* hcp rhenium: r2SCAN Drude plasma frequency 7.27 eV, Fermi-surface rms average of v_F 6.49 ×10⁵ m/s, interconnect figure of merit ρλ 6.50 ×10⁻¹⁶ Ω m², plasma frequency along the direction where it is lowest 6.98 eV, maximum plasma energy ħω_p 7.82 eV, ρλ product along the best axis 5.71 ×10⁻¹⁶ Ω m²
* TaTi₅C₅ (C2/m): r2SCAN Drude plasma frequency 3.26 eV, Fermi-surface rms average of v_F 3.72 ×10⁵ m/s, interconnect figure of merit ρλ 18.7 ×10⁻¹⁶ Ω m², plasma frequency along the direction where it is lowest 3.06 eV, maximum plasma energy ħω_p 3.57 eV, ρλ product along the best axis 16.1 ×10⁻¹⁶ Ω m²
* Au₃PtNb₁₂ (Pmmm): r2SCAN Drude plasma frequency 2.71 eV, Fermi-surface rms average of v_F 1.81 ×10⁵ m/s, interconnect figure of merit ρλ 13.9 ×10⁻¹⁶ Ω m², plasma frequency along the direction where it is lowest 2.54 eV, maximum plasma energy ħω_p 2.79 eV, ρλ product along the best axis 13.3 ×10⁻¹⁶ Ω m²
* Sn₃Pd₄MgBa₂ (P4̄m2): r2SCAN Drude plasma frequency 3.80 eV, Fermi-surface rms average of v_F 4.75 ×10⁵ m/s, interconnect figure of merit ρλ 17.4 ×10⁻¹⁶ Ω m², plasma frequency along the direction where it is lowest 2.94 eV, maximum plasma energy ħω_p 4.16 eV, ρλ product along the best axis 14.4 ×10⁻¹⁶ Ω m²
* Bi4Ir6O19 (I23): r2SCAN Drude plasma frequency 1.00 eV, Fermi-surface rms average of v_F 1.51 ×10⁵ m/s, interconnect figure of merit ρλ 82.0 ×10⁻¹⁶ Ω m², current spin polarisation P 9 %
* Zn₅Ge (Cmmm): r2SCAN Drude plasma frequency 9.75 eV, Fermi-surface rms average of v_F 13.9 ×10⁵ m/s, interconnect figure of merit ρλ 7.44 ×10⁻¹⁶ Ω m², plasma frequency along the direction where it is lowest 9.54 eV, maximum plasma energy ħω_p 9.90 eV, ρλ product along the best axis 7.18 ×10⁻¹⁶ Ω m²
* Zn₃Mo (Pm3̄m): r2SCAN Drude plasma frequency 4.02 eV, Fermi-surface rms average of v_F 6.19 ×10⁵ m/s, interconnect figure of merit ρλ 20.8 ×10⁻¹⁶ Ω m²
* Ga₃In₅ (Cmmm): r2SCAN Drude plasma frequency 9.43 eV, Fermi-surface rms average of v_F 13.7 ×10⁵ m/s, interconnect figure of merit ρλ 8.17 ×10⁻¹⁶ Ω m², plasma frequency along the direction where it is lowest 8.89 eV, maximum plasma energy ħω_p 9.71 eV, ρλ product along the best axis 7.61 ×10⁻¹⁶ Ω m²
* ZnPd₃Zr₈ (P4/mmm): r2SCAN Drude plasma frequency 3.63 eV, Fermi-surface rms average of v_F 4.19 ×10⁵ m/s, interconnect figure of merit ρλ 16.5 ×10⁻¹⁶ Ω m², plasma frequency along the direction where it is lowest 2.78 eV, maximum plasma energy ħω_p 3.99 eV, ρλ product along the best axis 13.8 ×10⁻¹⁶ Ω m²
* Cu₂NbZr₃ (P4/mmm): r2SCAN Drude plasma frequency 3.89 eV, Fermi-surface rms average of v_F 3.24 ×10⁵ m/s, interconnect figure of merit ρλ 11.5 ×10⁻¹⁶ Ω m², plasma frequency along the direction where it is lowest 2.24 eV, maximum plasma energy ħω_p 4.49 eV, ρλ product along the best axis 8.56 ×10⁻¹⁶ Ω m²
* YMnCoP2 (I-4m2): r2SCAN Drude plasma frequency 3.85 eV, Fermi-surface rms average of v_F 4.73 ×10⁵ m/s, interconnect figure of merit ρλ 15.9 ×10⁻¹⁶ Ω m², plasma frequency along the direction where it is lowest 3.30 eV, maximum plasma energy ħω_p 4.75 eV, ρλ product along the best axis 10.9 ×10⁻¹⁶ Ω m²
* Fe₄ErB (P6/mmm): r2SCAN Drude plasma frequency 3.40 eV, Fermi-surface rms average of v_F 3.94 ×10⁵ m/s, interconnect figure of merit ρλ 19.3 ×10⁻¹⁶ Ω m², plasma frequency along the direction where it is lowest 2.72 eV, maximum plasma energy ħω_p 4.44 eV, ρλ product along the best axis 14.1 ×10⁻¹⁶ Ω m²
* Pd₂Fe₂Hf₃As₄ (Pm): r2SCAN Drude plasma frequency 1.31 eV, Fermi-surface rms average of v_F 2.82 ×10⁵ m/s, interconnect figure of merit ρλ 84.8 ×10⁻¹⁶ Ω m², plasma frequency along the direction where it is lowest 0.84 eV, maximum plasma energy ħω_p 1.57 eV, ρλ product along the best axis 59.7 ×10⁻¹⁶ Ω m²
* ε-diiron nitride: r2SCAN Drude plasma frequency 2.69 eV, Fermi-surface rms average of v_F 2.47 ×10⁵ m/s, interconnect figure of merit ρλ 18.0 ×10⁻¹⁶ Ω m², plasma frequency along the direction where it is lowest 2.52 eV, maximum plasma energy ħω_p 2.99 eV, ρλ product along the best axis 15.2 ×10⁻¹⁶ Ω m²
* Pd15Bi4Sb (P4/mmm): r2SCAN Drude plasma frequency 3.99 eV, Fermi-surface rms average of v_F 3.24 ×10⁵ m/s, interconnect figure of merit ρλ 12.2 ×10⁻¹⁶ Ω m², plasma frequency along the direction where it is lowest 3.63 eV, maximum plasma energy ħω_p 4.16 eV, ρλ product along the best axis 11.2 ×10⁻¹⁶ Ω m²
* Co₂ScSiB (I4mm): r2SCAN Drude plasma frequency 4.99 eV, Fermi-surface rms average of v_F 5.57 ×10⁵ m/s, interconnect figure of merit ρλ 11.2 ×10⁻¹⁶ Ω m², plasma frequency along the direction where it is lowest 4.30 eV, maximum plasma energy ħω_p 6.15 eV, ρλ product along the best axis 7.77 ×10⁻¹⁶ Ω m²
* BiBa₄As₂ (I4̄2d): r2SCAN+rVV10 Drude plasma frequency 1.49 eV, Fermi-surface rms average of v_F 1.64 ×10⁵ m/s, interconnect figure of merit ρλ 43.3 ×10⁻¹⁶ Ω m², plasma frequency along the direction where it is lowest 1.41 eV, maximum plasma energy ħω_p 1.52 eV, ρλ product along the best axis 40.7 ×10⁻¹⁶ Ω m²
* Zr3Ir2CuAl3 (P-62m): r2SCAN Drude plasma frequency 3.54 eV, Fermi-surface rms average of v_F 4.77 ×10⁵ m/s, interconnect figure of merit ρλ 23.0 ×10⁻¹⁶ Ω m², plasma frequency along the direction where it is lowest 1.46 eV, maximum plasma energy ħω_p 5.78 eV, ρλ product along the best axis 9.68 ×10⁻¹⁶ Ω m²
* NiSc₃Ge₂ (Pnma): r2SCAN Drude plasma frequency 1.68 eV, Fermi-surface rms average of v_F 2.03 ×10⁵ m/s, interconnect figure of merit ρλ 37.9 ×10⁻¹⁶ Ω m², plasma frequency along the direction where it is lowest 1.33 eV, maximum plasma energy ħω_p 2.18 eV, ρλ product along the best axis 21.7 ×10⁻¹⁶ Ω m²
* Al₂V₃TiC₂ (P3m1): r2SCAN Drude plasma frequency 3.21 eV, Fermi-surface rms average of v_F 2.98 ×10⁵ m/s, interconnect figure of merit ρλ 16.1 ×10⁻¹⁶ Ω m², plasma frequency along the direction where it is lowest 1.76 eV, maximum plasma energy ħω_p 3.73 eV, ρλ product along the best axis 12.3 ×10⁻¹⁶ Ω m²
* Sn₅In₂Ca₄ (P2/m): r2SCAN Drude plasma frequency 4.55 eV, Fermi-surface rms average of v_F 7.41 ×10⁵ m/s, interconnect figure of merit ρλ 19.4 ×10⁻¹⁶ Ω m², plasma frequency along the direction where it is lowest 2.72 eV, maximum plasma energy ħω_p 6.34 eV, ρλ product along the best axis 11.9 ×10⁻¹⁶ Ω m²
* Al₅ZnHf₂ (Pbam): r2SCAN Drude plasma frequency 5.25 eV, Fermi-surface rms average of v_F 7.69 ×10⁵ m/s, interconnect figure of merit ρλ 15.1 ×10⁻¹⁶ Ω m², plasma frequency along the direction where it is lowest 5.17 eV, maximum plasma energy ħω_p 5.38 eV, ρλ product along the best axis 14.9 ×10⁻¹⁶ Ω m²
* AgAu4Zn2 (I4/mmm): r2SCAN Drude plasma frequency 6.47 eV, Fermi-surface rms average of v_F 9.93 ×10⁵ m/s, interconnect figure of merit ρλ 13.0 ×10⁻¹⁶ Ω m², plasma frequency along the direction where it is lowest 6.42 eV, maximum plasma energy ħω_p 6.49 eV, ρλ product along the best axis 12.3 ×10⁻¹⁶ Ω m²
* NiCu₂GeTe₄ (I4̄2m): r2SCAN+rVV10 Drude plasma frequency 2.58 eV, Fermi-surface rms average of v_F 3.46 ×10⁵ m/s, interconnect figure of merit ρλ 28.3 ×10⁻¹⁶ Ω m², plasma frequency along the direction where it is lowest 2.43 eV, maximum plasma energy ħω_p 2.66 eV, ρλ product along the best axis 26.8 ×10⁻¹⁶ Ω m²